{"formula": "AlInGa10P8As4", "sg": "Cm", "xc": "GGA-PBEsol", "ΔEf [eV/atom]": -0.36}
{"formula": "Ga2AlPAs2", "sg": "Imm2", "case": "(010) surface, 4.0 Å film", "xc": "r²SCAN", "theoretical electronic band gap [eV]": 2.04}